At the DFT (PBEsol) level, a neutral bismuth vacancy defect in bismuth oxysulfide (Fmmm) (25-atom cell) shows a mean outward shift of the defect site's first shell of neighbours of 0.118 Å and a largest shift of a host atom of 0.156 Å.

According to PBEsol+D3(BJ), B12AsP (R3m) has a mean electron mass of 0.35 m_e.